Calculated properties

[SevenNet-l3i5+D3(BJ) (machine-learned potential)] Sn₃ZrSe₈ in #164, under uniaxial strain of +1.5% in the [11̄00] direction: E(ε) − E(0) = 1.154 meV atom⁻¹, axial stress under uniaxial loading (tensile positive) = 0.954 GPa
[PBE] half-Heusler yttrium palladium bismuthide, under uniaxial strain of +1% in the [110] direction: E(ε) − E(0) = 0.600 meV atom⁻¹, axial stress under uniaxial loading (tensile positive) = 0.972 GPa
[r2SCAN+SOC] PbHfBa₂O₆ in #123, under uniaxial strain of -1.2% in the [001] direction: E(ε) − E(0) = 1.717 meV atom⁻¹, axial stress under uniaxial loading (tensile positive) = -3.070 GPa
[TPSS] wurtzite InSb in P63mc, -1% biaxial strain in the (0001) plane: E(ε) − E(0) = 2.104 meV atom⁻¹, mean in-plane normal stress in the tension-positive convention = -0.875 GPa
[EAM (force field)] Cu₃AgCo in #44, under uniaxial strain of -0.5% in the [010] direction (remark: doubtful: it relaxed to a cell whose proportions differ from the given one's by over 8%): E(ε) − E(0) = 0.026 meV atom⁻¹, axial stress under uniaxial loading (tensile positive) = -0.125 GPa
[PBEsol] GaScO₃ in #194, -2.4% (112̄0) biaxial strain: E(ε) − E(0) = 11.31 meV atom⁻¹, mean in-plane normal stress in the tension-positive convention = -6.787 GPa
[PBEsol] ordered Si₀.₅Sn₀.₅ in #186, +2% [11̄00] uniaxial strain, lateral dimensions fixed: E(ε) − E(0) = 3.704 meV atom⁻¹, axial stress under uniaxial loading (tensile positive) = 2.160 GPa
[LAK] lead(II) zirconate in #38, +1.6% (001) biaxial strain: E(ε) − E(0) = 5.984 meV atom⁻¹, mean in-plane normal stress in the tension-positive convention = 4.115 GPa
[PET-MAD-S 1.6 (machine-learned potential)] kappa-aluminum(III) oxide, [001]–[010] shear strain: +3%: E(ε) − E(0) = 2.887 meV atom⁻¹, shear component of the stress tensor = 3.367 GPa
[PBEsol] magnesium aluminium oxide spinel, -0.5% (001) biaxial strain: E(ε) − E(0) = 0.437 meV atom⁻¹, mean in-plane normal stress in the tension-positive convention = -1.247 GPa
[PET-OMat-S (machine-learned potential)] Ru₇Ti₂Ta₅ in #123, +1.5% (001) biaxial strain: E(ε) − E(0) = 5.433 meV atom⁻¹, mean in-plane normal stress in the tension-positive convention = 3.416 GPa
[PET-OMAD-S (machine-learned potential)] body-centered cubic elemental tantalum, [110]–[001] shear strain: +1.12%: E(ε) − E(0) = 0.250 meV atom⁻¹, shear component of the stress tensor = 0.365 GPa